| Compound | Case | Theory | Remark | Result |
|---|---|---|---|---|
| thermal ALD of TiSi2 on Si/Ti-terminated C54-TiSi2(131) (axes a < b < c) from TiF4, then Si2Cl6, then H2 | doses: 10 Pa for 2 s then 100 Pa for 10 s then 100 Pa for 10 s, with 5 s purges | a mean-field microkinetic model on r2SCAN+rVV10//rev-vdW-DF2 (worse than guessing on published processes) | this model missed its lab check; some by-products' volatility is assumed; no growth of TiSi2; that may be false, as this functional puts deposition too far uphill | net Si growth per cycle (100 °C) 0.00 atoms/nm²; net Ti growth per cycle (100 °C) 0.00 atoms/nm²; net Si growth per cycle (200 °C) 0.00 atoms/nm²; net Ti growth per cycle (200 °C) 0.00 atoms/nm²; net Si growth per cycle (300 °C) 0.00 atoms/nm²; net Ti growth per cycle (300 °C) 0.00 atoms/nm² |
| F-covered monoclinic HfO₂(1̄11), 18.3 F atoms/nm² | ligand transfer F* + AlCl(CH3)2 → Cl* + AlF(CH3)2, which hands Cl to a top Hf atom (originally bonded to 5 F and 3 O; already with 1 Cl in place of as many F), 1.31 nm^2 surface supercell | ωB97M-V//r2SCAN+rVV10 | not checked against measurements; the ligand ends on another atom; the starting surface has a lower form; the surface is metastable, as it has a lower form | reaction energy (from the most strongly bound state found to the separated products) 2.03 eV |
| clean (112̄0)-oriented AlN surface | neutral Sn atom on Al's site, slab area 1.07 nm² per cell | r2SCAN+rVV10 | the reference has a trapped carrier, so it depends on that one's depth | change in the cell's outward dipole (with Sn in the top atomic layer, from the slab with Sn in the fifth atomic layer) 0.83 e Å; change in the cell's outward dipole (with Sn in the second atomic layer, from the slab with Sn in the fifth atomic layer) 0.56 e Å; change in the cell's outward dipole (with Sn in the third atomic layer, from the slab with Sn in the fifth atomic layer) 0.38 e Å; change in the cell's outward dipole (with Sn in the fourth atomic layer, from the slab with Sn in the fifth atomic layer) 0.18 e Å |
| non-crystalline In-Ga oxide of metal composition In:Ga = 3:1 | O atom (bonded to 2 In and 1 Ga; 3.60 Å from the defect) at interstitial H (charge -1; as a hydroxyl; nearest metals Ga at 2.7 Å, Ga at 2.7 Å, In at 2.8 Å, In at 2.8 Å and Ga at 3.2 Å) | LAK on r2SCAN geometries | such values missed their lab check; a learned potential made the glass; metals trap two of the electrons, and in HSE06 such forms are almost never as stable as charge +1; includes a lasting rearrangement of the glass | quadrupole coupling C_Q of ¹⁷O 5.40 MHz |
| Ge | nearest-neighbor Sn_Ge–Liᵢ pair, C_2v-symmetric defect with net charge +1, using the measured cell parameters | r2SCAN | - | mean distance from Li to 4 Ge neighbours (for the defect's Li, 64-site cell, one k-point) 2.546 Å; net spin moment 0 μB |
| second transition state for hydrolysis of the Si–O bond in the SiO₂ cluster model Si(OH)₂F-OSiH₃ in water | 4 further explicit waters, in pure water, associative path; at this point: H transfer | B3LYP-D4/C-PCM | - | Si-O distance (bond to the leaving group) 1.663 Å; magnitude of the imaginary frequency 477 cm-1 |
| non-crystalline In-Ga oxide of metal composition In:Ga = 1:2 | Ga atom (neighbours O at 1.89, 1.92, 1.97 and 2.13 Å; H at 1.68 Å; nearest metal Ga at 3.02 Å; 1.68 Å from the defect) at an O vacancy with one H 3.6 Å away (charge -1; as H on metal; the missing O was bonded to 1 In and 2 Ga; the metals nearest to the vacant site are In at 1.5 Å, Ga at 1.7 Å, In at 2.5 Å, Ga at 3.0 Å and Ga at 3.3 Å) | LAK on r2SCAN geometries | such values missed their lab check; a learned potential made the glass; metals trap two of the electrons, and in HSE06 such forms are almost never as stable as charge +1 | quadrupole coupling C_Q of ⁷¹Ga -18.3 MHz; field-gradient asymmetry η 0.76 |
| a shorted capacitor of polar (Pca21) HfO2 (001) between Ti-ended TiN(111) electrodes | 8 cation planes thick, rock-salt TiN strained to fit the film, abrupt single-domain model, polarization counted from cubic fluorite, polarized from bottom to top, with one O moved from the film's outermost layer into the electrode at the top interface, one per 79 Å², neutral cell | r2SCAN+rVV10 | not checked against measurements; an electrode reconstructed; the defect may be spread over several sites | distance from the emptied site to the nearest Ti (after relaxation) 2.08 Å; distance from the emptied site to the nearest O (after relaxation) 1.90 Å; distance from the emptied site to the nearest N (after relaxation) 1.78 Å; distance from the emptied site to the nearest Hf (after relaxation) 1.76 Å; distance from the moved O to the nearest Ti (after relaxation) 2.11 Å; distance from the moved O to the nearest N (after relaxation) 2.92 Å |